DFT results

Within DFT (PBEsol), a silicon-for-aluminum substitution (site 4 of 4) in ordered AlAs0.75Sb0.25 in #8 (under +1.2% of biaxial strain in the (10-10) plane (on the ordered crystal's own axes), 1 in 16) is found to have an a of 7.039 Å, a b of 4.149 Å, a length of lattice vector c of 13.77 Å, an average distance from the impurity site to the 4 nearest atoms of 2.516 Å and an atomic volume change ΔΩ/Ω0 of -0.233 %. Within PBE+D3(BJ), a two-dimensional structure of MgSn3O4 in #8 (2 layers) is found to have a computed band gap Eg of 0.00 eV.